DFT results

When a neutral Va(S) center (site 1 of 7) in W₃VS₇Se [#6] (24-atom host supercell, chemical potentials taken from the elemental phases) is calculated with MACE-MPA-0 (machine-learned potential) (remark: doubtful: it includes the strain energy of another functional's geometry), the defect formation enthalpy ΔHf is 2.26 eV. When a neutral Hf vacancy (8-fold site) in Hf5In3 [P63/mcm] (32-atom cell, In-rich) is calculated with DFT-HSE06 (remark: doubtful: it includes the strain energy of another functional's geometry), the defect formation enthalpy ΔHf is 1.70 eV. When a neutral As(S) center (site 1 of 2) in Y₈As₃PS₄ [#166] (32-atom host supercell, chemical potentials taken from the elemental phases) is calculated with optPBE-vdW (remark: doubtful: it includes the strain energy of another functional's geometry), the defect formation enthalpy ΔHf is 1.14 eV. We ran BLYP on a neutral Nb vacancy (14-fold site) in Nb3Ru4Ga [R-3m] (32-atom cell, from the pure elements) (remark: doubtful: it includes the strain energy of another functional's geometry) and found that its defect formation enthalpy ΔHf is -0.03 eV. We ran PET-OMat-S (machine-learned potential) on a neutral Nb(Sr) center in Sr₂TaNbO₆ [#123] (40-atom host supercell, chemical potentials taken from the elemental phases) and found that its defect formation enthalpy ΔHf is 4.88 eV. We ran PBEsol+D3(BJ) on a neutral Va(La) center in CaMg₂LaAg₄ [#166] (32-atom host supercell, chemical potentials taken from the elemental phases) (remark: doubtful: it includes the strain energy of another functional's geometry) and found that its defect formation enthalpy ΔHf is 2.39 eV. When a neutral Va(In) center (next to 10 In and 2 Y) in YIn₇ [#225] (yttrium-rich, 32 atoms/cell) is calculated with DFT-PBEsol, the defect formation enthalpy ΔHf is 0.48 eV. We ran AM05 on a neutral P(Sb) center (next to 2 Al and 2 In) in In₃AlP₂Sb₂ [#38] (32-atom host supercell, chemical potentials taken from the elemental phases) (remark: doubtful: it includes the strain energy of another functional's geometry) and found that its defect formation enthalpy ΔHf is -0.24 eV.